crystal; symmetry; case; method; remark; result; experiment
RbKCdBr4; Cmcm; -; DFT (r2SCAN); -; energy of formation -1.57 eV per atom; -
CuCd(OH)4; P21; -; hybrid DFT (HSE06); -; calculated band gap 3.72 eV; -
Cr2 Mo1 O6; P312, #149; -; DFT (PBE); -; "largest atomic moment 2.18 μB; magnetisation 0.00 T; lead of parallel spins over the best other order -30 meV per magnetic atom"; -
Cl1 Cs1 O4; P4/nbm, #125; -; DFT (r2SCAN); -; net moment 0.00 μB per atom; -
Dy1 Li3 S3; P-31m, #162; compare: mixture; DFT (PBEsol); 4f levels left out; "volume in PBEsol 18.58 Å³ per atom; formation energy in PBEsol -1.622 eV per atom"; -
NaMnBr3; R-3; -; r2SCAN+U; -; volume 27.8 Å³ per atom; -
I1 Sb1 Se1; Pnma, #62; -; hybrid DFT (HSE06); -; calculated band gap 1.92 eV; band gap 1.7 eV
Al1 B1 Eu1 O4; I-4, #82; -; DFT (r2SCAN); -; energy of formation -2.94 eV per atom; -